{"compound": "La₅As₄Bi", "space_group": "I4/mmm", "system": "ε_[110] = -1%, uniaxial", "method": "v2-sregTM", "near-Fermi-level density of states (DOS, window half-width ≈ 0.2 eV) [states/eV per atom]": 0.074}
{"compound": "V₂Zr₂SiGe", "space_group": "I4mm", "method": "r²SCAN", "near-Fermi-level density of states (DOS, window half-width ≈ 0.2 eV) [states/eV per atom]": 0.499}
{"compound": "Co₂NiTi", "space_group": "P4/mmm", "system": "at the lattice parameters of TiRhCo₂", "method": "GGA-PBEsol", "near-Fermi-level density of states (DOS, window half-width ≈ 0.2 eV) [states/eV per atom]": 0.890, "average Fermi velocity [10⁵ m/s]": 2.361, "spin polarization ratio near the Fermi energy [%]": -75.08, "Voigt–Reuss–Hill shear modulus [GPa]": 88.33, "VRH Young's modulus [GPa]": 223.7, "elastic modulus C11 [GPa]": 237.1}
{"compound": "1T-niobium(IV) selenide", "space_group": "P3̄m1", "system": "strained +4.5% in shear between [0001] and [112̄0]", "method": "r2SCAN+rVV10", "near-Fermi-level density of states (DOS, window half-width ≈ 0.2 eV) [states/eV per atom]": 0.589, "average Fermi velocity [10⁵ m/s]": 4.658}
{"compound": "Al₄Au₃La₂Ge", "space_group": "P4̄m2", "system": "ε_[100] = -2%, uniaxial", "method": "r2SCAN-L", "near-Fermi-level density of states (DOS, window half-width ≈ 0.2 eV) [states/eV per atom]": 0.383}
{"compound": "antifluorite Be₂Si", "method": "LDA", "near-Fermi-level density of states (DOS, window half-width ≈ 0.2 eV) [states/eV per atom]": 0.135}
{"compound": "ZnPd₂Pt₅", "space_group": "I4/mmm", "method": "LDA", "near-Fermi-level density of states (DOS, window half-width ≈ 0.2 eV) [states/eV per atom]": 1.008}
{"compound": "Sn₂NaAs₂", "space_group": "R3̄m", "system": "ε_[11̄00] = -0.75%, uniaxial", "method": "r²SCAN", "near-Fermi-level density of states (DOS, window half-width ≈ 0.2 eV) [states/eV per atom]": 0.280, "strain energy [meV per atom]": 0.211, "uniaxial stress σ (positive in tension) [GPa]": -0.420}
{"compound": "Pd₂PtCoSi₅", "space_group": "P3m1", "system": "uniaxial ε_[0001] = +3%, ε_⊥ = 0", "method": "HSE", "near-Fermi-level density of states (DOS, window half-width ≈ 0.2 eV) [states/eV per atom]": 0.265, "strain energy [meV per atom]": 7.196, "uniaxial stress σ (positive in tension) [GPa]": 5.404}
{"compound": "HfWSiGe₃", "space_group": "C2", "method": "r2SCAN+rVV10", "near-Fermi-level density of states (DOS, window half-width ≈ 0.2 eV) [states/eV per atom]": 0.217}
{"compound": "Ru3Cu", "space_group": "Pmm2", "method": "r²SCAN", "near-Fermi-level density of states (DOS, window half-width ≈ 0.2 eV) [states/eV per atom]": 1.170, "average Fermi velocity [10⁵ m/s]": 2.965}
{"compound": "W₅Nb₂", "space_group": "R3̄m", "system": "ε_biax = +2% in the (112̄0) plane, all other strains zero", "method": "GGA-PBEsol", "near-Fermi-level density of states (DOS, window half-width ≈ 0.2 eV) [states/eV per atom]": 0.420, "strain energy [meV per atom]": 23.70, "mean in-plane stress σ_∥ (positive = tensile) [GPa]": 11.61}
{"compound": "In₂Ag₃", "space_group": "C2/m", "method": "WC", "near-Fermi-level density of states (DOS, window half-width ≈ 0.2 eV) [states/eV per atom]": 0.289}
{"compound": "W₃Ta₂Nb₃", "space_group": "Immm", "method": "r²SCAN", "near-Fermi-level density of states (DOS, window half-width ≈ 0.2 eV) [states/eV per atom]": 0.814, "Voigt–Reuss–Hill shear modulus [GPa]": 65.84, "VRH Young's modulus [GPa]": 180.1, "Poisson's ratio (Hill)": 0.368, "isotropic aggregate V_P [km s⁻¹]": 4.665, "shear sound speed (polycrystalline) [km s⁻¹]": 2.134}
{"compound": "NbTaN₂", "space_group": "Cm", "system": "at 12 GPa", "method": "WC", "near-Fermi-level density of states (DOS, window half-width ≈ 0.2 eV) [states/eV per atom]": 0.257}
{"compound": "Al₃Cu₃Ru", "space_group": "R3m", "system": "uniaxial ε_[112̄0] = +2%, ε_⊥ = 0", "method": "GGA-PBEsol", "near-Fermi-level density of states (DOS, window half-width ≈ 0.2 eV) [states/eV per atom]": 0.544, "strain energy [meV per atom]": 3.047, "uniaxial stress σ (positive in tension) [GPa]": 3.608}
{"compound": "stannous telluride", "space_group": "P6₃/mmc", "system": "at the lattice parameters of PbTe", "method": "TASK", "near-Fermi-level density of states (DOS, window half-width ≈ 0.2 eV) [states/eV per atom]": 0.039}
{"compound": "Sc₂Tl₂As₂O", "space_group": "I4/mmm", "system": "at the lattice parameters of K₂Sc₂As₂O", "method": "SCAN+rVV10", "near-Fermi-level density of states (DOS, window half-width ≈ 0.2 eV) [states/eV per atom]": 0.130}
{"compound": "Rh₃W", "space_group": "P6₃/mmc", "method": "r2SCAN+rVV10", "near-Fermi-level density of states (DOS, window half-width ≈ 0.2 eV) [states/eV per atom]": 0.720}
{"compound": "CrFe2Ni5", "space_group": "I4/mmm", "system": "-1% biaxial strain in the (001) plane", "method": "SCAN+rVV10", "near-Fermi-level density of states (DOS, window half-width ≈ 0.2 eV) [states/eV per atom]": 0.851, "spin polarization ratio near the Fermi energy [%]": -1.40, "highest spin magnetic moment among all atomic sites [μB]": 2.817}
{"compound": "Co₂Ru₂NbTi", "space_group": "Imm2", "method": "r2SCAN+rVV10", "near-Fermi-level density of states (DOS, window half-width ≈ 0.2 eV) [states/eV per atom]": 1.172}
{"compound": "Pt3Ag7", "space_group": "C2/m", "method": "v2-sregTM", "near-Fermi-level density of states (DOS, window half-width ≈ 0.2 eV) [states/eV per atom]": 0.357}
{"compound": "AlCu", "space_group": "Pm3̄m", "method": "N12", "near-Fermi-level density of states (DOS, window half-width ≈ 0.2 eV) [states/eV per atom]": 0.326, "average Fermi velocity [10⁵ m/s]": 7.850, "energy relative to the Cmcm phase [meV per atom]": 23.27}
{"compound": "Hf3GeO", "space_group": "Cmcm", "system": "-2.4% uniaxial strain along [100]", "method": "r²SCAN", "remark": "doubtful: the k-mesh, or the interpolation on it, may be too coarse", "near-Fermi-level density of states (DOS, window half-width ≈ 0.2 eV) [states/eV per atom]": 0.274}
{"compound": "D1a Ni₄W", "system": "-1.5% (110) biaxial strain", "method": "OFR2", "near-Fermi-level density of states (DOS, window half-width ≈ 0.2 eV) [states/eV per atom]": 0.889}
{"compound": "Nb₅Zr₄", "space_group": "P3̄m1", "system": "at the lattice parameters of Ta₄Nb₅", "method": "AM05", "near-Fermi-level density of states (DOS, window half-width ≈ 0.2 eV) [states/eV per atom]": 1.706}
{"compound": "GaIn₂La₃", "space_group": "P3̄m1", "system": "ε_biax = +1.6% in the (112̄0) plane, all other strains zero", "method": "HISS+SOC", "near-Fermi-level density of states (DOS, window half-width ≈ 0.2 eV) [states/eV per atom]": 0.348}
{"compound": "Mo₃Nb₂Ta", "space_group": "P2/m", "system": "ε_biax = -1.5% in the (001) plane, all other strains zero", "method": "r²SCAN", "near-Fermi-level density of states (DOS, window half-width ≈ 0.2 eV) [states/eV per atom]": 0.611, "strain energy [meV per atom]": 12.98, "mean in-plane stress σ_∥ (positive = tensile) [GPa]": -8.094}
{"compound": "AlTi₄SiC₂", "space_group": "P6̄m2", "method": "rVV10", "near-Fermi-level density of states (DOS, window half-width ≈ 0.2 eV) [states/eV per atom]": 0.408}
{"compound": "BiCoLa₄Sb", "space_group": "Amm2", "system": "ε_[100] = +1.5%, uniaxial", "method": "GGA-PBEsol", "near-Fermi-level density of states (DOS, window half-width ≈ 0.2 eV) [states/eV per atom]": 0.749, "strain energy [meV per atom]": 2.029, "uniaxial stress σ (positive in tension) [GPa]": 1.410}
{"compound": "Pd4Ag5", "space_group": "Immm", "method": "LDA", "near-Fermi-level density of states (DOS, window half-width ≈ 0.2 eV) [states/eV per atom]": 0.446}
{"compound": "Pd2AgSn", "space_group": "P4/mmm", "method": "LDA", "near-Fermi-level density of states (DOS, window half-width ≈ 0.2 eV) [states/eV per atom]": 0.567, "average Fermi velocity [10⁵ m/s]": 5.040}